Simulation summary

## thermal ALD of Rh on Rh(111) from Rh(hfac)(CO)2, then chd, doses: 10 Pa for 2 s then 100 Pa for 10 s, with 5 s purges, chd: 1,3-cyclohexadiene, hfac: hexafluoroacetylacetonate
a mean-field microkinetic model on r2SCAN+rVV10//rev-vdW-DF2 (worse than guessing on published processes) results
remark: this model missed its lab check; the model has no sink for the precursor's carbon, so any that stays limits growth; the slab's lower magnetic state isn't used
lowest temperature of the ALD window (scanned from 50 to 400 °C): 175 °C

## Rh-Al compound RhAl (Pm-3m), off-center F on Rh's site
r2SCAN + defect scattering theory results
remark: not checked against measurements; may not be converged with the cell's size
residual resistivity in the dilute limit: 22.9 μΩ cm per at.%